{"compound": "PdSb2", "space_group": "Fm-3m", "method": "optB88-vdW", "calculated band gap [eV]": 0.00, "measured": "PdSb2 (Pa-3): band gap 0 eV (a metal, no gap)"}
{"compound": "CrIr5", "space_group": "Cmmm", "method": "HSE06", "ΔHf [eV/atom]": -0.12}